Calculated properties

compound, system, method, remark, "energy of the transition state relative to the neutral dangling bond alone, H2 in the gas and an electron at the conduction edge of Si [eV]"
a Si dangling bond (backed by two Si and one O) near the interface of SiO2 on Si(001) (model 3), "0.7 Å into the Si from interface 2, total charge -1, reaction: Si-H + H in a bond of the channel → bare Si + H2", r²SCAN, "one path at one site in one model; the bonds that change differ from those named; more than one step, with one saddle converged; the same calculation in HSE06 missed its lab check", 1.03